First-principles data

wurtzite aluminium nitride (P6₃mc), Ti(Al)–Hᵢ pair, charge -1, spin 1/2, about Cs symmetry, nucleus: Ti with 1 H at 1.73 Å and 4 N at 1.99 to 2.13 Å, part of the defect and with the most spin by HSE06 (remark: transition-metal guests' couplings missed their lab check; the orbital term is left out, and may be large) => axial ⁴⁷Ti hyperfine coupling b (A∥ = a + 2b) -14.0 MHz
GaP (F-43m) with C on 1.56% of the P sites (3.9×10²⁰ cm⁻³), periodic array of neutral dopants, at the undoped r2SCAN lattice, no spin-orbit coupling by r2SCAN (remark: not checked against measurements) => theoretical band gap of the undoped host 1.851 eV
monoclinic zirconium(IV) oxide, Nb(Zr)–Sc(Zr) pair, charge -1, spin 1/2, about C1 symmetry, nucleus: Zr with 7 O at 2.06 to 2.27 Å, 3.32 Å from the atom with the most spin by r²SCAN on HSE06 geometries => net spin on the atom (in its Voronoi cell) 0.000 electrons
amorphous SiO₂ with 4.1 OH/nm², band of the bend of OH bonded to Si (mixed with the Si-O stretch of OH bonded to Si; motion of the slab's own bonds; the 3rd highest in wavenumber of 3 such; 3 modes per cell), A_cell = 1.5 nm² by r²SCAN+rVV10 (remark: one small patch, and a learned potential made the glass; less sure, as it couples to atoms that were held) => share of the named motion in the band 59 %
C(ads) on Mo(110) predosed with F to 10.7 atoms per nm², lateral cell area: 1.12 nm² by r²SCAN+rVV10//rev-vdW-DF2 (remark: the same calculation in rev-vdW-DF2 missed its lab check on clean surfaces; the layer has a lower arrangement that the search missed) => formation energy (against CH4(g) and H2(g)) 1.06 eV, change in adsorption energy from the clean surface (positive if weaker) 0.12 eV
2H-stacked MoTe₂ (P63/mmc) in which niobium substitutes for 4.17% of the molybdenum atoms (impurity density 5.4×10²⁰ cm⁻³), layered crystal in bulk form, neutral dopant superlattice, r2SCAN+rVV10 cell parameters of the undoped host, SOC excluded by LAK on r²SCAN+rVV10 geometries (remark: not checked against measurements) => theoretical band gap of the undoped host 0.942 eV
the reaction Cu(dmap)* + H* → Cu* + Hdmap* on Al/Cu-terminated η2-CuAl(001) (axes b < c < a), Hdmap: 1-dimethylamino-2-propanol, dmap: 1-dimethylamino-2-propoxide by harmonic transition-state theory on r²SCAN+rVV10//rev-vdW-DF2 (remark: the same calculation in rev-vdW-DF2 missed its lab check on barriers; the saddle is only one stage's, and another may be higher; DFT didn't follow the whole path) => log10 of the forward rate constant in s⁻¹ (200 °C, per site at unit coverages) -11.3, log10 of the forward rate constant in s⁻¹ (300 °C, per site at unit coverages) -7.0, log10 of the forward rate constant in s⁻¹ (400 °C, per site at unit coverages) -4.1, log10 of the backward rate constant in s⁻¹ (300 °C, per site at unit coverages) 5.6
bare Ge(100), with buckled dimers (p(2×2)), Al atom (in C4H10Al; bonded to 2 C, and to Ge of the surface) of reacted AlEt3 (split into C4H10Al (on Ge) and C2H5 (on Ge)), coverage 0.78 per nm² by HSE06 ΔSCF on r²SCAN+rVV10 geometries (remark: not checked against measurements; other products may be lower) => core-level Al 2p3/2 binding-energy shift (relative to Al bonded to 3 C in gaseous AlEt3) -1.09 eV
the aqueous cleavage of the Ge-Si bond of Ge(SiH3)3-SiH3 (a cluster model of SiGe) by NH2O⁻, 3 further explicit waters, etchant at 1 mol/L, direct path with no adduct by ωB97M-V/SMD//B3LYP-D4 (remark: this method missed its lab check; no saddle was found, so a constrained structure stands in for it) => Gibbs energy of the first transition state relative to the separated reactants (Ge-O forms and Ge-Si breaks, 25 °C) 137.3 kJ/mol
hydroxylated β-Ga₂O₃(010) with a terminal-OH coverage of 5.8 per nm² and a bridging-OH coverage of 5.8 per nm², reaction OH* + MeOH → OMe* + H2O (surface group's replacement), lateral cell area of 1.37 nm² by r²SCAN+rVV10 (remark: not checked against measurements; the barrier may be largely the molecule's release from another site) => activation barrier (from the adsorbed state) 0.71 eV, transition-state energy (relative to the separated reactants) -0.33 eV, reverse barrier (from the adsorbed products) 0.31 eV, overall barrier (largest rise from any state to a later one, desorption included) 1.04 eV
amorphous InGaZnO₄ cooled from the melt at 3 K/ps, In atom (bonded to 6 O; to 7 O without the defect; 2.60 Å from the defect) at interstitial H (charge +1; as a hydroxyl; nearest metals In at 2.6 Å, In at 2.6 Å, In at 2.6 Å, Zn at 2.7 Å and Zn at 3.0 Å) by r2SCAN (remark: not checked against measurements; a learned potential made the glass; without the cell's charged background, about 0.2 eV higher per unit of positive charge; with the core hole its sign may differ) => initial-state In 1s binding-energy shift (relative to its element's mean in the defect-free film) 0.50 eV, initial-state In 1s binding-energy shift (relative to the same atom without the defect) 0.02 eV
isolated Fe adatom at the A-type step (square microfacet) of Ag(111) by transition-state theory on PBEsol with r²SCAN+rVV10's prefactor (remark: the same calculation in r2SCAN+rVV10 missed its lab check on barriers) => rate per path of descending the step by a hop (25 °C) 63 s⁻¹, rate per path of descending the step by a hop (100 °C) 8700 s⁻¹, rate per path of descending the step by a hop (250 °C) 2.4e+06 s⁻¹, rate per path of descending the step by a hop (400 °C) 5.3e+07 s⁻¹
OH/H-terminated Si(100)-(2×1) (one of each per dimer, all OH on the same side of the dimer row), S atom (in F2S, which has no bond to the surface; bonded to 2 F; accepting an H bond from O) of reacted SF4 (split into F2S (with no bond to the surface) and 2 × F (on Si)), surface concentration Γ = 0.85 nm⁻² by HSE06 ΔSCF on r²SCAN+rVV10 geometries (remark: not checked against measurements; the surface is metastable, as it has a lower form; other products may be lower; less sure, as electrons probably drifted into a level that the hole pulls down; a charge-transfer final state, so the main line may lie higher) => core-level S 2p3/2 binding-energy shift (relative to S bonded to 4 F in gaseous SF4) -6.84 eV
interstitial H in non-crystalline In-Ga oxide of metal ratio In:Ga = 1:1, realization no. 2 of the 180-atom cell by HSE06 (relaxed in HSE06) + transition-state theory with r²SCAN prefactors (remark: a learned potential made the glass; the activation energy is too high, to judge by measurements) => log10 of the defect's diffusivity in cm²/s (charge +1, at 100 °C) -18.3
a-In-Zn-O (cation ratio In:Zn = 1:1), Zn atom (bonded to 4 O; 3.97 Å from the defect) at an O vacancy holding one H (charge -1; as H on metal; the missing O was bonded to 1 In and 2 Zn; nearest metals Zn at 1.8 Å, In at 2.4 Å, Zn at 2.4 Å, In at 3.4 Å and Zn at 3.7 Å) by HSE06 on r²SCAN geometries (remark: such values missed their lab check; a learned potential made the glass; it may ionize in a larger cell; metals trap two of the electrons, and in HSE06 such forms are almost never as stable as charge +1) => quadrupole coupling C_Q of ⁶⁷Zn -25.8 MHz
one Cs atom on suspended single-layer 1H-WSe₂ with two adjacent Se2 double vacancies, each an empty column, transition state for permeation through the layer by r²SCAN+rVV10 => deformation energy of the sheet 1.43 eV